First-principles data

| Compound | Space group | Functional | Result |
|---|---|---|---|
| GaHf₄C₂P | P6̄m2 | DFT-r2SCAN | bulk modulus B_0 166 GPa |
| Pt₂Mg₂Ca | I4/mmm | DFT-r2SCAN | calculated bandgap 0.00 eV |